{"formula": "CrNb3Se6", "sg": "P1, no. 1", "xc": "DFT-r2SCAN", "mean Bader charge (Cr) [e]": 1.20, "mean Bader charge (Nb) [e]": 1.40, "mean Bader charge (Se) [e]": -0.90}
{"formula": "Tl2AgICl4", "sg": "P2/m, no. 10", "xc": "r²SCAN+rVV10", "electron mass (along [10−1]) [m_e]": 0.15, "electron mass (along b) [m_e]": 3.6, "electron mass (at 25° from the normal to the bc plane) [m_e]": 6.6}
{"formula": "Ni3AlSi", "sg": "C2/m", "xc": "DFT-r2SCAN", "field gradient Vzz (Al) [×10²¹ V/m²]": 0.44, "field gradient's asymmetry (Al)": 0.56, "quadrupole coupling size (Al) [MHz]": 1.56, "highest NQR line (Al) [MHz]": 0.445, "field gradient Vzz (Si) [×10²¹ V/m²]": 2.53, "field gradient's asymmetry (Si)": 0.37}
{"formula": "MoBr3", "sg": "P63/mcm, no. 193", "xc": "r²SCAN+U+rVV10", "energy of formation [eV per atom]": -0.86, "observed": "MoBr3 (phase not stated): formation enthalpy -284 kJ/mol (298 K)"}
{"formula": "L12 VCo3", "xc": "DFT-r2SCAN", "bulk modulus [GPa]": 223}
{"formula": "Zr3Fe8Ge", "sg": "R3m, no. 160", "xc": "DFT-r2SCAN", "bulk modulus [GPa]": 147}
{"formula": "K2Sr2NpO6", "sg": "C2/m, no. 12", "xc": "r²SCAN+U", "field gradient Vzz (K) [×10²¹ V/m²]": -3.04, "field gradient's asymmetry (K)": 0.16, "quadrupole coupling size (K) [MHz]": 4.43, "highest NQR line (K) [MHz]": 2.22, "field gradient Vzz (Sr) [×10²¹ V/m²]": 8.74, "field gradient's asymmetry (Sr)": 0.20}
{"formula": "TaNb3In2C2", "sg": "P3m1, no. 156", "xc": "DFT-r2SCAN", "unscreened plasma energy of free electrons [eV]": 4.27, "least unscreened plasma energy over polarisations [eV]": 3.10, "lowest plasmon [eV]": 17.65, "sunlight absorbed by an opaque piece [%]": 48, "daylight through a 10 nm film [%]": 24, "width of hyperbolic range [eV]": 0.00}
{"formula": "LaRhGa6", "sg": "P4/mmm", "xc": "DFT-r2SCAN", "colour CIELAB (L*)": 79, "colour CIELAB (a*)": 3, "colour CIELAB (b*)": 2, "colour CIELAB (C*)": 3}
{"formula": "Fr4K2BiSb", "sg": "P-6m2, no. 187", "xc": "r²SCAN+rVV10", "volume [Å³ per atom]": 52.5}
{"formula": "HfTiO4", "sg": "Cmmm, no. 65", "xc": "DFT-r2SCAN", "field gradient Vzz (Hf) [×10²¹ V/m²]": -11.9, "field gradient's asymmetry (Hf)": 0.03, "quadrupole coupling size (Hf) [MHz]": 969, "highest NQR line (Hf) [MHz]": 208, "field gradient Vzz (Ti) [×10²¹ V/m²]": 3.75, "field gradient's asymmetry (Ti)": 0.11}
{"formula": "Rb2SrNpTe4", "sg": "P2/m, no. 10", "xc": "r²SCAN+rVV10", "mean Bader basin volume (Rb) [Å³]": 30.5, "mean Bader basin volume (Sr) [Å³]": 20.5, "mean Bader basin volume (Np) [Å³]": 23.1, "mean Bader basin volume (Te) [Å³]": 52.9}